Calculated properties

At the DFT-r2SCAN level, Mn3Ni (space group Fm-3m, cubic) shows a real part of the dielectric constant at a wavelength of 633 nm of 8.1 and an imaginary dielectric function ε2(633 nm) of 12.
At the DFT-r2SCAN level, HfNi2Cu (space group I4/mmm, tetragonal) shows a real part of the dielectric constant at a wavelength of 633 nm of 6.1 and an imaginary dielectric function ε2(633 nm) of 26.
According to DFT-r2SCAN, Y4ZnAl3 (space group P4/mmm) has a real part of the dielectric constant at a wavelength of 633 nm of -1.8 and an imaginary dielectric function ε2(633 nm) of 31.
According to DFT-r2SCAN, Pt3Zn2Ga (space group P-3m1, trigonal) has a real part of the dielectric constant at a wavelength of 633 nm of -6.7 and an imaginary dielectric function ε2(633 nm) of 8.3.